Simulation summary

compound	symmetry	theory	result
Rb2NiBr5	I4mm	MACE-MPA-0 (machine-learned potential)	lowest optical phonon at the zone centre (negative if imaginary) 23.98 cm⁻¹
Cu2HgSiS3Se	Cm	PBEsol	lowest optical phonon at the zone centre (negative if imaginary) 38.92 cm⁻¹
Ag-Cu compound AgCu7	I4/mmm	MACE-MPA-0 (machine-learned potential)	lowest optical phonon at the zone centre (negative if imaginary) 99.25 cm⁻¹
tin platinum sulfide Sn2PtS6	C2/m	SevenNet-l3i5+D3(BJ) (machine-learned potential)	lowest optical phonon at the zone centre (negative if imaginary) 62.51 cm⁻¹
Pd-Au-In compound Pd4AuIn	C2/m	PET-MAD-S 1.6 (machine-learned potential)	lowest optical phonon at the zone centre (negative if imaginary) 91.94 cm⁻¹
NaMgCuF6	P312	PBEsol	lowest optical phonon at the zone centre (negative if imaginary) 126.5 cm⁻¹
CaHOAt	C2/m	PBEsol	lowest optical phonon at the zone centre (negative if imaginary) 34.92 cm⁻¹; mean electronic relative permittivity 4.215; long-wavelength refractive index (mean over directions) 2.053
Ga3PAsSb	Cmc21	LDA	lowest optical phonon at the zone centre (negative if imaginary) 43.83 cm⁻¹
Ni-Ag-Cu compound NiAgCu2	R3m	PBEsol	lowest optical phonon at the zone centre (negative if imaginary) 70.44 cm⁻¹
Ba-Au-Sn compound BaAu2Sn	R-3m	MACE-MPA-0 (machine-learned potential)	lowest optical phonon at the zone centre (negative if imaginary) 45.03 cm⁻¹
Cd4ZnS4Te	R3m	PET-OMAD-S+D3(BJ) (machine-learned potential)	lowest optical phonon at the zone centre (negative if imaginary) 21.09 cm⁻¹
PdNi2Zn3	P4/mmm	SevenNet-l3i5 (machine-learned potential)	lowest optical phonon at the zone centre (negative if imaginary) 86.87 cm⁻¹
Ag2Al2SSe3	C2	MACE-MPA-0 (machine-learned potential)	lowest optical phonon at the zone centre (negative if imaginary) 27.50 cm⁻¹
TlCdSbCl6	P312	PET-OMat-S (machine-learned potential)	lowest optical phonon at the zone centre (negative if imaginary) 29.58 cm⁻¹
hafnium titanium tin sulfide HfTiSnS6	R3	PET-OMat-S+D3(BJ) (machine-learned potential)	lowest optical phonon at the zone centre (negative if imaginary) 46.04 cm⁻¹
GaAlAsSb	R3m	PBEsol	lowest optical phonon at the zone centre (negative if imaginary) 38.69 cm⁻¹
YCu2Ga2	P4/nmm	PET-OMat-S (machine-learned potential)	lowest optical phonon at the zone centre (negative if imaginary) 60.84 cm⁻¹
Ca-Ir-Ag compound Ca6IrAg5	Cmmm	PBEsol	lowest optical phonon at the zone centre (negative if imaginary) 26.61 cm⁻¹
Nb4W3	R-3m	PBEsol	lowest optical phonon at the zone centre (negative if imaginary) 127.5 cm⁻¹
GeHfO3	R3m	PBEsol	lowest optical phonon at the zone centre (negative if imaginary) 160.9 cm⁻¹
IrGeP	Pmn21	GAM	lowest optical phonon at the zone centre (negative if imaginary) 112.1 cm⁻¹
W-Ag compound W6Ag	R-3	PBEsol	lowest optical phonon at the zone centre (negative if imaginary) -28.04 cm⁻¹
ScPdGa	P-6m2	PBEsol	lowest optical phonon at the zone centre (negative if imaginary) 100.7 cm⁻¹
Ca6Zn5Sn	Immm	PBEsol	lowest optical phonon at the zone centre (negative if imaginary) 46.36 cm⁻¹
In5PAs3Sb	Imm2	PET-OMat-S (machine-learned potential)	lowest optical phonon at the zone centre (negative if imaginary) 37.16 cm⁻¹
SrCu3Si2	P63/mmc	PET-MAD-S 1.6 (machine-learned potential)	lowest optical phonon at the zone centre (negative if imaginary) 21.48 cm⁻¹
Mn-Ni compound MnNi5	P-62m	PBEsol	lowest optical phonon at the zone centre (negative if imaginary) 152.9 cm⁻¹
W-Pt-Cu compound W4Pt5Cu	P4/mmm	EAM (force field)	lowest optical phonon at the zone centre (negative if imaginary) 25.48 cm⁻¹
Rh-Cu compound Rh2Cu5	C2/c	PBEsol	lowest optical phonon at the zone centre (negative if imaginary) 99.13 cm⁻¹
Ir-Pt compound IrPt8	I4/mmm	PET-MAD-S 1.6 (machine-learned potential)	lowest optical phonon at the zone centre (negative if imaginary) 85.31 cm⁻¹
vanadium aluminum selenide V4AlSe8	F-43m	PBEsol	lowest optical phonon at the zone centre (negative if imaginary) 87.75 cm⁻¹
Ca-Pd-Cu-Ga compound CaPdCuGa	R3m	PET-OMAD-S (machine-learned potential)	lowest optical phonon at the zone centre (negative if imaginary) 66.09 cm⁻¹